DFT results

We ran PET-OMat-S (machine-learned potential) on FMg<sub>2</sub>ScSe<sub>3</sub> [P-6m2, #187] and found that its Hill shear modulus is 36.49 GPa, its Hill-averaged Young's modulus is 93.91 GPa, its stiffness matrix element C11 is 121.6 GPa, its stiffness matrix element C12 is 65.70 GPa, its stiffness matrix element C13 is 37.84 GPa and its stiffness matrix element C33 is 135.6 GPa.

When AlHO<sub>2</sub> [Pnma, #62] (at the lattice parameters of HGaO<sub>2</sub>) is calculated with DFT (PBEsol), the directionally averaged hole effective mass (harmonic mean) is 3.396 m0.